Formula, System, Method, Remark, Result
amorphous gallium zinc oxide with an atomic Ga:Zn ratio of 1:5, "Ga atom (neighbours O at 1.80, 1.83 and 1.84 Å; nearest metal Zn at 2.88 Å; 1.89 Å from the defect) at an O vacancy (charge +1; the missing O was bonded to 2 Ga and 1 Zn; nearest metals Ga at 1.6 Å, Ga at 1.9 Å, Zn at 2.2 Å, Zn at 3.0 Å and Zn at 3.4 Å)", LAK on r2SCAN geometries, a learned potential made the glass; the structure isn't a minimum in HSE06; this form is never the stable one in HSE06, s-projected atomic spin population (PAW sphere) 0.013 electrons; p contribution to the atom's net spin in its projector augmented-wave (PAW) sphere 0.035 electrons; on-site d spin population (PAW sphere) 0.013 electrons
"amorphous mixed oxide of indium, gallium and zinc in the atomic proportions 1:2:1", "In atom (neighbours O at 2.08, 2.14, 2.19, 2.21 and 2.35 Å; nearest metal Ga at 2.98 Å; 2.35 Å from the defect) at an O vacancy (charge +1; the missing O was bonded to 1 In, 2 Ga and 1 Zn; nearest metals Ga at 1.9 Å, Zn at 2.0 Å, In at 2.3 Å, Ga at 2.5 Å and Ga at 3.1 Å)", HSE06 on r2SCAN geometries, a learned potential made the glass; this form is never the stable one in HSE06, s-projected atomic spin population (PAW sphere) 0.017 electrons; p contribution to the atom's net spin in its projector augmented-wave (PAW) sphere 0.012 electrons; on-site d spin population (PAW sphere) 0.004 electrons
"amorphous mixed oxide of indium, gallium and zinc in the atomic proportions 3:2:1", "Ga atom (neighbours O at 1.85, 1.86 and 1.86 Å; nearest metal In at 2.89 Å; 1.96 Å from the defect) with the most spin in its sphere at an O vacancy holding one H (charge 0; as H on metal; the missing O was bonded to 1 In, 2 Ga and 1 Zn; nearest metals In at 1.8 Å, Ga at 2.0 Å, Zn at 2.2 Å, Ga at 2.5 Å and Ga at 3.5 Å)", r2SCAN, a learned potential made the glass; it may ionize in a larger cell; this form is never the stable one in HSE06, s-projected atomic spin population (PAW sphere) 0.062 electrons; p contribution to the atom's net spin in its projector augmented-wave (PAW) sphere 0.072 electrons; on-site d spin population (PAW sphere) 0.008 electrons
amorphous gallium zinc oxide with an atomic Ga:Zn ratio of 5:1, "Zn atom (neighbours O at 1.96, 1.97, 1.98 and 2.06 Å; H at 1.85 Å; nearest metal Ga at 2.96 Å; 1.85 Å from the defect) at an O vacancy holding one H (charge 0; as H on metal; the missing O was bonded to 2 Ga and 1 Zn; nearest metals Ga at 1.6 Å, Ga at 1.8 Å, Zn at 2.2 Å, Ga at 2.9 Å and Ga at 3.1 Å)", HSE06 on r2SCAN geometries, a learned potential made the glass; it may ionize in a larger cell; this form is never the stable one in HSE06, s-projected atomic spin population (PAW sphere) 0.007 electrons; p contribution to the atom's net spin in its projector augmented-wave (PAW) sphere 0.007 electrons; on-site d spin population (PAW sphere) 0.006 electrons
amorphous phase of InGaZnO4 (3 K/ps quench), "In atom (neighbours O at 2.05, 2.11, 2.17, 2.18 and 2.25 Å; nearest metal Zn at 3.09 Å; 4.02 Å from the defect) at interstitial H (charge 0; as H on metal; nearest metals In at 2.0 Å, Ga at 2.1 Å, Ga at 2.7 Å, Ga at 2.7 Å and In at 2.8 Å)", HSE06 on r2SCAN geometries, a learned potential made the glass; the structure isn't a minimum in HSE06; this form is never the stable one in HSE06, s-projected atomic spin population (PAW sphere) -0.001 electrons; p contribution to the atom's net spin in its projector augmented-wave (PAW) sphere 0.000 electrons; on-site d spin population (PAW sphere) 0.000 electrons
amorphous Ga2O3 (a-Ga2O3), "Ga atom (neighbours O at 1.86, 1.88, 1.91, 1.99 and 2.06 Å; nearest metal Ga at 2.95 Å; 4.65 Å from the defect) at an O vacancy (charge +1; the missing O was bonded to 3 Ga; nearest metals Ga at 1.7 Å, Ga at 2.0 Å, Ga at 2.3 Å, Ga at 3.3 Å and Ga at 3.3 Å)", HSE06 on r2SCAN geometries, a learned potential made the glass; this form is never the stable one in HSE06, s-projected atomic spin population (PAW sphere) 0.003 electrons; p contribution to the atom's net spin in its projector augmented-wave (PAW) sphere 0.002 electrons; on-site d spin population (PAW sphere) 0.001 electrons
"amorphous mixed oxide of indium, gallium and zinc in the atomic proportions 1:3:6", "Ga atom (neighbours O at 1.79, 1.81, 1.86 and 1.92 Å; nearest metal Zn at 2.86 Å; 4.04 Å from the defect) at an O vacancy (charge +1; the missing O was bonded to 1 Ga and 3 Zn; nearest metals Ga at 1.8 Å, Zn at 1.9 Å, Zn at 2.1 Å, Zn at 2.6 Å and Zn at 3.3 Å)", r2SCAN, a learned potential made the glass; this form is never the stable one in HSE06, s-projected atomic spin population (PAW sphere) 0.001 electrons; p contribution to the atom's net spin in its projector augmented-wave (PAW) sphere 0.001 electrons; on-site d spin population (PAW sphere) 0.001 electrons
amorphous In-Zn oxide (In:Zn = 1:2), "O atom (neighbours Zn at 1.98 Å (which has 4 O), Zn at 2.01 Å (4 O), In at 2.15 Å (5 O), In at 2.33 Å (4 O); 3.18 Å from the defect) at an O vacancy (charge +1; the missing O was bonded to 1 In and 3 Zn; nearest metals Zn at 1.9 Å, Zn at 2.5 Å, In at 2.5 Å, Zn at 2.7 Å and Zn at 3.0 Å)", r2SCAN, a learned potential made the glass; this form is never the stable one in HSE06, s-projected atomic spin population (PAW sphere) 0.009 electrons; p contribution to the atom's net spin in its projector augmented-wave (PAW) sphere 0.095 electrons
"amorphous mixed oxide of indium, gallium and zinc in the atomic proportions 2:3:1", "Ga atom (neighbours O at 1.81, 1.82 and 1.83 Å; nearest metal Ga at 2.75 Å; 1.76 Å from the defect) at an O vacancy (charge +1; the missing O was bonded to 2 Ga and 1 Zn; nearest metals Ga at 1.8 Å, Ga at 1.8 Å, Zn at 2.7 Å, Ga at 3.5 Å and Zn at 3.5 Å)", r2SCAN, a learned potential made the glass; this form is never the stable one in HSE06, s-projected atomic spin population (PAW sphere) 0.033 electrons; p contribution to the atom's net spin in its projector augmented-wave (PAW) sphere 0.073 electrons; on-site d spin population (PAW sphere) 0.015 electrons
"amorphous mixed oxide of indium, gallium and zinc in the atomic proportions 4:1:1", "O atom (neighbours In at 2.10 Å (which has 5 O), In at 2.12 Å (5 O), In at 2.20 Å (5 O); 5.63 Å from the defect) at an O vacancy holding one H (charge 0; as H on metal; the missing O was bonded to 2 In, 1 Ga and 1 Zn; nearest metals Zn at 2.0 Å, In at 2.3 Å, In at 2.3 Å, Ga at 2.3 Å and Ga at 3.3 Å)", HSE06 on r2SCAN geometries, a learned potential made the glass; it may ionize in a larger cell; this form is never the stable one in HSE06, s-projected atomic spin population (PAW sphere) 0.008 electrons; p contribution to the atom's net spin in its projector augmented-wave (PAW) sphere 0.042 electrons
"amorphous mixed oxide of indium, gallium and zinc in the atomic proportions 1:1:2", "Zn atom (neighbours O at 2.02, 2.06, 2.11 and 2.16 Å; H at 1.76 Å; nearest metal In at 2.98 Å; 1.76 Å from the defect) at an O vacancy holding two H (charge +1; as two H on metals; the missing O was bonded to 1 In and 3 Zn; nearest metals Zn at 1.8 Å, Zn at 2.1 Å, In at 2.1 Å, Zn at 2.6 Å and Zn at 3.5 Å)", HSE06 on r2SCAN geometries, a learned potential made the glass; this form is never the stable one in HSE06, s-projected atomic spin population (PAW sphere) 0.003 electrons; p contribution to the atom's net spin in its projector augmented-wave (PAW) sphere 0.012 electrons; on-site d spin population (PAW sphere) 0.028 electrons
"amorphous mixed oxide of indium, gallium and zinc in the atomic proportions 2:1:2", "In atom (neighbours O at 2.14, 2.21, 2.24, 2.26 and 2.26 Å; nearest metal Zn at 2.95 Å; 4.81 Å from the defect) at an O vacancy holding one H (charge 0; as H on metal; the missing O was bonded to 3 In and 1 Ga; nearest metals Ga at 1.8 Å, In at 2.4 Å, In at 2.5 Å, In at 2.6 Å and Ga at 3.4 Å)", r2SCAN, a learned potential made the glass; it may ionize in a larger cell; this form is never the stable one in HSE06, s-projected atomic spin population (PAW sphere) 0.002 electrons; p contribution to the atom's net spin in its projector augmented-wave (PAW) sphere 0.001 electrons; on-site d spin population (PAW sphere) 0.000 electrons
"amorphous mixed oxide of indium, gallium and zinc in the atomic proportions 5:1:3", "O atom (neighbours Zn at 1.93 Å (which has 3 O), In at 2.18 Å (5 O), In at 2.22 Å (5 O), In at 2.24 Å (5 O); 2.61 Å from the defect) at an O vacancy (charge +1; the missing O was bonded to 2 In and 2 Zn; nearest metals Zn at 2.0 Å, Zn at 2.0 Å, In at 2.5 Å, In at 2.7 Å and Zn at 2.8 Å)", HSE06 on r2SCAN geometries, a learned potential made the glass; it may ionize in a larger cell; this form is never the stable one in HSE06, s-projected atomic spin population (PAW sphere) 0.006 electrons; p contribution to the atom's net spin in its projector augmented-wave (PAW) sphere 0.031 electrons
amorphous gallium zinc oxide with an atomic Ga:Zn ratio of 1:1, "Ga atom (neighbours O at 1.82, 1.83, 1.83 and 1.88 Å; nearest metal Ga at 3.03 Å; 2.47 Å from the defect) at interstitial H (charge 0; as H on metal; nearest metals Zn at 1.8 Å, Zn at 1.9 Å, Ga at 2.5 Å, Ga at 3.2 Å and Zn at 3.5 Å)", LAK on r2SCAN geometries, a learned potential made the glass; the structure isn't a minimum in HSE06; this form is never the stable one in HSE06, s-projected atomic spin population (PAW sphere) -0.002 electrons; p contribution to the atom's net spin in its projector augmented-wave (PAW) sphere -0.004 electrons; on-site d spin population (PAW sphere) -0.001 electrons
amorphous indium zinc oxide with an atomic In:Zn ratio of 1:5, "H atom (neighbours Zn at 1.71 Å (which has 3 O), Zn at 1.72 Å (4 O); nearest O at 2.35 and 2.70 Å) at an O vacancy holding two H (charge +1; as two H on metals; the missing O was bonded to 4 Zn; nearest metals Zn at 1.8 Å, Zn at 1.9 Å, Zn at 2.3 Å, Zn at 2.4 Å and Zn at 3.1 Å)", HSE06 on r2SCAN geometries, a learned potential made the glass; the structure isn't a minimum in HSE06; this form is never the stable one in HSE06, s-projected atomic spin population (PAW sphere) 0.164 electrons
amorphous In-Ga-Zn oxide (In:Ga:Zn = 5:1:6), "Zn atom (neighbours O at 1.90, 1.96, 2.00 and 2.22 Å; nearest metal Zn at 3.02 Å; 2.61 Å from the defect) at interstitial H (charge 0; as H on metal; nearest metals Ga at 1.8 Å, Zn at 2.6 Å, Zn at 2.7 Å, Ga at 2.7 Å and In at 3.1 Å)", HSE06 on r2SCAN geometries, a learned potential made the glass; this form is never the stable one in HSE06, s-projected atomic spin population (PAW sphere) -0.003 electrons; p contribution to the atom's net spin in its projector augmented-wave (PAW) sphere -0.003 electrons; on-site d spin population (PAW sphere) 0.000 electrons
"amorphous mixed oxide of indium, gallium and zinc in the atomic proportions 10:1:1", "O atom (neighbours In at 2.15 Å (which has 5 O), In at 2.16 Å (6 O), In at 2.19 Å (4 O), In at 2.34 Å (6 O); 3.18 Å from the defect) at an O vacancy (charge +1; the missing O was bonded to 4 In; nearest metals In at 2.2 Å, In at 2.2 Å, In at 2.3 Å, In at 2.3 Å and In at 3.4 Å)", HSE06 on r2SCAN geometries, a learned potential made the glass; it may ionize in a larger cell; this form is never the stable one in HSE06, s-projected atomic spin population (PAW sphere) 0.006 electrons; p contribution to the atom's net spin in its projector augmented-wave (PAW) sphere 0.037 electrons
amorphous gallium zinc oxide with an atomic Ga:Zn ratio of 1:2, "Zn atom (neighbours O at 1.87, 1.94 and 1.95 Å; nearest metal Ga at 2.74 Å; 2.77 Å from the defect) at interstitial H (charge 0; as a hydroxyl; nearest metals Ga at 2.4 Å, Zn at 2.5 Å, Ga at 2.6 Å, Zn at 2.7 Å and Zn at 2.8 Å)", HSE06 on r2SCAN geometries, a learned potential made the glass; this form is never the stable one in HSE06, s-projected atomic spin population (PAW sphere) 0.019 electrons; p contribution to the atom's net spin in its projector augmented-wave (PAW) sphere 0.030 electrons; on-site d spin population (PAW sphere) 0.018 electrons
"amorphous mixed oxide of indium, gallium and zinc in the atomic proportions 2:1:1", "In atom (neighbours O at 2.04, 2.13, 2.22, 2.25 and 2.34 Å; nearest metal Zn at 3.11 Å; 4.52 Å from the defect) at an O vacancy (charge +1; the missing O was bonded to 2 In and 2 Zn; nearest metals Zn at 1.8 Å, Zn at 1.9 Å, In at 2.0 Å, In at 2.4 Å and Ga at 3.7 Å)", HSE06 on r2SCAN geometries, a learned potential made the glass; it may ionize in a larger cell; this form is never the stable one in HSE06, s-projected atomic spin population (PAW sphere) 0.012 electrons; p contribution to the atom's net spin in its projector augmented-wave (PAW) sphere 0.005 electrons; on-site d spin population (PAW sphere) 0.001 electrons
amorphous In-Ga-Zn oxide (In:Ga:Zn = 1:1:4), "Ga atom (neighbours O at 1.82, 1.86 and 1.90 Å; nearest metal In at 3.02 Å; 1.74 Å from the defect) with the most spin in its sphere at an O vacancy (charge +1; the missing O was bonded to 1 In, 1 Ga and 1 Zn; nearest metals Ga at 1.7 Å, In at 2.1 Å, Zn at 2.4 Å, In at 3.5 Å and In at 3.5 Å)", HSE06 on r2SCAN geometries, a learned potential made the glass; it may ionize in a larger cell; this form is never the stable one in HSE06, s-projected atomic spin population (PAW sphere) 0.089 electrons; p contribution to the atom's net spin in its projector augmented-wave (PAW) sphere 0.083 electrons; on-site d spin population (PAW sphere) 0.016 electrons
amorphous indium gallium oxide with an atomic In:Ga ratio of 1:5, "Ga atom (neighbours O at 1.84, 1.88, 1.99, 1.99 and 2.05 Å; nearest metal Ga at 2.78 Å; 4.8 Å from the defect) at an O vacancy (charge +1; the missing O was bonded to 3 Ga; nearest metals Ga at 1.8 Å, Ga at 1.8 Å, Ga at 2.0 Å, Ga at 3.3 Å and Ga at 3.5 Å)", HSE06 on r2SCAN geometries, a learned potential made the glass; this form is never the stable one in HSE06, s-projected atomic spin population (PAW sphere) 0.002 electrons; p contribution to the atom's net spin in its projector augmented-wave (PAW) sphere 0.003 electrons; on-site d spin population (PAW sphere) 0.001 electrons
amorphous indium gallium oxide with an atomic In:Ga ratio of 1:2, "In atom (neighbours O at 2.11, 2.12, 2.12 and 2.30 Å; nearest metal Ga at 2.88 Å; 3.34 Å from the defect) at an O vacancy holding one H (charge 0; as H on metal; the missing O was bonded to 1 In and 2 Ga; nearest metals Ga at 1.6 Å, Ga at 1.7 Å, In at 2.9 Å, Ga at 3.1 Å and Ga at 3.2 Å)", LAK on r2SCAN geometries, a learned potential made the glass; this form is never the stable one in HSE06, s-projected atomic spin population (PAW sphere) 0.042 electrons; p contribution to the atom's net spin in its projector augmented-wave (PAW) sphere 0.056 electrons; on-site d spin population (PAW sphere) 0.015 electrons
amorphous In-Ga oxide (In:Ga = 1:1), "In atom (neighbours O at 2.12, 2.17, 2.18, 2.22 and 2.58 Å; nearest metal Ga at 3.30 Å; 1.95 Å from the defect) with the most spin in its sphere at an O vacancy (charge +1; the missing O was bonded to 2 In and 1 Ga; nearest metals In at 1.9 Å, In at 2.0 Å, Ga at 2.3 Å, Ga at 3.6 Å and Ga at 3.6 Å)", LAK on r2SCAN geometries, a learned potential made the glass; this form is never the stable one in HSE06, s-projected atomic spin population (PAW sphere) 0.121 electrons; p contribution to the atom's net spin in its projector augmented-wave (PAW) sphere 0.065 electrons; on-site d spin population (PAW sphere) 0.005 electrons
amorphous In-Ga-Zn oxide (In:Ga:Zn = 1:4:1), "O atom (neighbours Ga at 1.89 Å (which has 4 O), Ga at 1.98 Å (4 O), In at 2.15 Å (5 O), In at 2.39 Å (6 O); 2.85 Å from the defect) at an O vacancy (charge +1; the missing O was bonded to 1 In, 2 Ga and 1 Zn; nearest metals Ga at 1.8 Å, In at 2.3 Å, Zn at 2.7 Å, Ga at 2.8 Å and Zn at 3.2 Å)", LAK on r2SCAN geometries, a learned potential made the glass; this form is never the stable one in HSE06, s-projected atomic spin population (PAW sphere) 0.010 electrons; p contribution to the atom's net spin in its projector augmented-wave (PAW) sphere 0.066 electrons
amorphous In-Ga-Zn oxide (In:Ga:Zn = 2:1:3), "O atom (neighbours Zn at 2.02 Å (which has 4 O), In at 2.11 Å (4 O), In at 2.24 Å (6 O), In at 2.30 Å (6 O); 5.44 Å from the defect) at an O vacancy (charge +1; the missing O was bonded to 2 In, 1 Ga and 1 Zn; nearest metals In at 2.4 Å, In at 2.4 Å, Zn at 2.5 Å, Ga at 2.7 Å and Ga at 3.2 Å)", r2SCAN, a learned potential made the glass; it may ionize in a larger cell; this form is never the stable one in HSE06, s-projected atomic spin population (PAW sphere) 0.007 electrons; p contribution to the atom's net spin in its projector augmented-wave (PAW) sphere 0.062 electrons
amorphous Ga-Zn oxide (Ga:Zn = 2:1), "Ga atom (neighbours O at 1.79, 1.89, 1.89 and 1.89 Å; nearest metal Ga at 2.84 Å; 4.25 Å from the defect) at an O vacancy (charge +1; the missing O was bonded to 3 Ga; nearest metals Ga at 1.8 Å, Ga at 1.9 Å, Ga at 2.7 Å, Ga at 3.4 Å and Zn at 3.4 Å)", LAK on r2SCAN geometries, a learned potential made the glass; this form is never the stable one in HSE06, s-projected atomic spin population (PAW sphere) 0.004 electrons; p contribution to the atom's net spin in its projector augmented-wave (PAW) sphere 0.004 electrons; on-site d spin population (PAW sphere) 0.001 electrons
amorphous In-Ga-Zn oxide (In:Ga:Zn = 3:1:1), "In atom (neighbours O at 2.07, 2.07, 2.16, 2.19 and 2.37 Å; nearest metal In at 3.32 Å; 2.62 Å from the defect) at an O vacancy (charge +1; the missing O was bonded to 4 In; nearest metals In at 2.1 Å, In at 2.2 Å, In at 2.6 Å, In at 2.6 Å and In at 3.7 Å)", HSE06 on r2SCAN geometries, a learned potential made the glass; the structure isn't a minimum in HSE06; it may ionize in a larger cell; this form is never the stable one in HSE06, s-projected atomic spin population (PAW sphere) 0.005 electrons; p contribution to the atom's net spin in its projector augmented-wave (PAW) sphere 0.001 electrons; on-site d spin population (PAW sphere) 0.001 electrons